[r²SCAN with HSE06 band edges + a hydrogenic model with r²SCAN's band mass] YAl3N4 (Cm), interstitial Li, an ordered alloy, in the growth that favours it most, with chemical potentials relative to the elements of 0 eV for Li (remark: a lower state may be missing; not checked against measurements): defect formation energy ΔHD,q (q = 0, EF = EV) = 1.46 eV